Within RPBE + transition-state theory with a kT/h prefactor, a Ge dangling bond (backed by three Ge) near the interface of GeO2 on Ge(110) (0.9 Å into the Ge from interface 1, total charge 0, reaction: Ge• + H2 → Ge-H + H) (remark: one path at one site in one model; the released atom ends up bonded, not free; may include a change elsewhere in the stack; not checked against measurements) is found to have a log10 of the ZPE-corrected forward rate constant in s⁻¹ at 125 °C of 4.9, a log10 of the ZPE-corrected forward rate constant in s⁻¹ at 400 °C of 8.4, a decadic logarithm of the ZPVE-corrected rate constant of the reverse reaction in s⁻¹ at 125 °C of 9.8 and a decadic logarithm of the ZPVE-corrected rate constant of the reverse reaction in s⁻¹ at 400 °C of 11.3.
Within r²SCAN molecular dynamics, the recoil ejection of HfBr from the surface of reconstructed clean monoclinic HfO2(001) in which each replaced O then gave way to 2 Br, at 0.9 per nm² (one trajectory at a recoil energy of 20.49 eV, collective outward-normal kick to HfBr including bridging ligands, 5 Hf-O and 2 Br-Hf surface bonds, Hf 1.92 Å below the highest atom, 1.06 nm² cell, 0 K) is found to have an angle between the HfBrO2 velocity and the surface normal at the moment of escape of 40 deg, an in-plane COM kinetic energy of the outgoing HfBrO2 as it escapes the surface of 1.15 eV, an internal kinetic energy E_kin,int of HfBrO2 on clearing the surface of 1.90 eV, a kinetic energy Ek of the slab as the HfBrO2 comes free of the surface of 2.45 eV and a largest displacement of any substrate atom when the HfBrO2 fragment breaks free of the surface of 1.69 Å.
Within ωB97X-D3(BJ), the transition state of the gas-phase oxidative addition Ru(acac)2(CO) + N2H4 → Ru(acac)2(NH2)2(CO) (singlet path, step 2 of 2; acac: acetylacetonate) (remark: spin-contaminated) is found to have a length of the N-N bond cleaved in the reaction of 1.99 Å, a Mayer bond order of the N-N bond cleaved in the reaction of 0.52, a Ru–N bond length (shorter bond formed by the reaction) of 1.89 Å, a ruthenium–nitrogen Mayer bond order for the shorter bond formed during the reaction of 1.06, a bond distance d_Ru–N of the longer bond created by the reaction of 2.12 Å and a Mayer BO of the longer Ru-N bond created by the reaction of 0.63.
Within HSE06, the fluorine–iron complex (F(O)–Fe(Ga)) in beta-Ga2O3 (charge +1, spin 5/2, on the O site with 3 Ga at a mean 1.91 Å and the Ga site with 6 O at a mean 2.00 Å, about C1 symmetry, nucleus: O with 3 Ga at 1.89 to 2.05 Å and 1 Fe at 2.10 Å, 2.1 Å from the atom with the most spin) is found to have a l = 1 component of the spin population in the atom's PAW sphere of 0.058 electrons.
A Ga atom (bonded to 4 O; 3.20 Å from the defect) at an O vacancy with one H 2.2 Å away (charge -1; as H on metal; the missing O was bonded to 1 In and 3 Zn; the metals nearest to the vacant site are Zn at 1.5 Å, In at 1.9 Å, Zn at 2.4 Å, Zn at 2.5 Å and Zn at 3.7 Å) in amorphous mixed oxide of indium, gallium and zinc in the atomic proportions 2:1:2 was studied in r2SCAN (remark: not checked against measurements; a learned potential made the glass; metals trap two of the electrons, and in HSE06 such forms are almost never as stable as charge +1; without the cell's charged background, about 0.2 eV higher per unit of positive charge; with the core hole its sign may differ), where its initial-state Ga 1s core-level shift (CLS) from the mean Ga binding energy in the defect-free film equals 0.09 eV and its Ga 1s binding energy shift in the initial-state approximation, relative to the same atom without the defect equals 0.10 eV.
Within rev-vdW-DF2, the reaction Ir(CH2CHCH2)* → Ir(CH2CCH2)* + H* on Ir(111) precovered with 5.8 N per nm² (1.03 nm² cell) (remark: the barrier may be too low, as DFT didn't follow the whole path; DFT didn't follow the whole path) is found to have a length of the breaking C-H bond in the transition state of 1.50 Å, an imaginary frequency of the transition state (magnitude, rigid slab) of 627 cm⁻¹, a q_Bader(ads) at the TS of 0.26 e and a zero-point energy correction to the forward activation energy of -0.17 eV.
Within HSE06 + one-dimensional multiphonon theory, Al on Si's site next to a vacancy of C in 4H-SiC [P63mc] (on the hexagonal site of Si and the quasi-cubic site of C, net spin 0 μB at charge -1 and 1 μB at charge -2, in a metastable form at charge -1) (remark: the spin is unsure; a lower electronic state was found; depends on where the coupling is taken; such values missed their lab check badly, and real capture can be far faster) is found to have a direct nonradiative multiphonon electron capture cross section at T = 300 K, initial charge state -1 of 2.2e-21 cm², a direct nonradiative multiphonon electron capture cross section at T = 150 K, initial charge state -1 of 1.3e-22 cm², a direct nonradiative multiphonon electron capture cross section at T = 450 K, initial charge state -1 of 7.5e-21 cm², a Cn (300 K, direct multiphonon capture, defect charge q = -1 before capture) of 4.3e-14 cm³/s and an activation energy of the electron capture cross-section near 300 K, charge state -1 of 0.09 eV.
Within LDA + Kubo-Greenwood on PBEsol geometries, Ru54Al36O10 in amorphous form (quenched from the liquid, stationary atoms) (remark: the same calculation in r2SCAN missed its lab check on glasses; its elements have begun to separate, so it may depend on the cell's size; a learned potential made the glass) is found to have a resistivity at 0 K of 197 μΩ cm.
Within HSE06, a Si dangling bond (backed by three C) near the interface of SiO2 on the polar faces of 4H-SiC (0.8 Å into the 4H-SiC from interface 1, the Si face, (0001), of 4H-SiC against SiO2, total charge -1, reaction: Si-H → bare Si + H in a nearby bond) (remark: one path at one site in one model; this method missed its lab check) is found to have an energy of the final state relative to the neutral passivated site alone and an electron at the conduction edge of 4H-SiC of 3.74 eV.
CH2OH on Cl/Mo(321) at an Cl precoverage of 7.2 atoms/nm² (A = 1.11 nm²) was studied in r²SCAN+rVV10//rev-vdW-DF2 (remark: the same calculation in rev-vdW-DF2 missed its lab check on clean surfaces), where its formation energy taking CH4(g), H2O(g) and H2(g) as reference states equals 0.82 eV and its change in adsorbate binding energy from the clean surface (positive = weakened, negative = strengthened) equals 0.58 eV.
Within DD-RSH-CAM, scandium at the indium position in InSb (remark: this method missed its lab check) is found to have an only stable charge state q of 0.00 e.
An ordered monolayer of the alcohol C18H38O (R-OH → RO* + H*, R = octadecyl, H* on a surface anion) on pristine (110) surface of rutile SnO2 (Γ = 4.66 molecules nm⁻², 2/cell) was studied in rev-vdW-DF2 (remark: not checked against measurements; sensitive to the slab's thickness; protons moved, so the layer isn't quite the equation's product), where its energy of reaction per attached molecule starting from the unfunctionalised substrate and the gas (negative if downhill) equals -2.84 eV and its areal reaction energy ΔE/A (uncoated surface and gas as reference, ΔE < 0 favorable) equals -13.2 eV/nm².
Within r²SCAN on r²SCAN+rVV10 geometries, a surface O atom (bonded to Ge, and to W of the adsorbate; level with the adsorbate-free surface's top heavy atom) beside the adsorbed product of the step O-H* + WF6 → O-WF5* + HF on Ge(100)-(2×1) with one OH and one H coadsorbed on each dimer in a non-alternating arrangement along the row (areal coverage of 0.78 per square nanometer) (remark: the product may have lower forms) is found to have a ground-state Bader charge of O of -1.06 e.
Within LAK ΔSCF on r²SCAN geometries, the nearest metal to an H on metal at an O vacancy holding one H (charge -1; with two electrons trapped on metals) in amorphous InGaZnO4 (cooled at 270 K/ps) (remark: not checked against measurements; a learned potential made the glass; most sites may ionize in a larger cell; most sites include a lasting rearrangement of the glass; most sites are probably less stable than at charge +1) is found to have a Zn 2p ΔBE spread (1σ over the 9 selected sites that are Zn) of 0.20 eV.
Al(C2H5)3F* → Al(C2H5)3* + F* on Al/Ru-terminated RuAl(110) was studied in rev-vdW-DF2, where its length of the breaking Al-F bond in the transition state equals 2.64 Å, its imaginary frequency of the transition state (magnitude, rigid slab) equals 108 cm⁻¹, its q_Bader(ads) at the TS equals -0.43 e and its zero-point energy correction to the forward activation energy equals 0.01 eV.
A Zn atom (bonded to 4 O at 1.97 to 2.14 Å) in amorphous oxide of Ga and Zn in the atomic ratio 1:2 (non-defective cell, melt-quench realization 6) was studied in LAK on r²SCAN geometries (remark: such values missed their lab check; a learned potential made the glass), where its ⁶⁷Zn quadrupole coupling C_Q (eQV_zz/h) equals 24.2 MHz.